Simulation summary

Calculations on the Σ79 (10 7 3)[-111] symmetric tilt grain boundary in fcc Cu with r2SCAN yield a shortest copper-copper distance of 2.25 angstrom.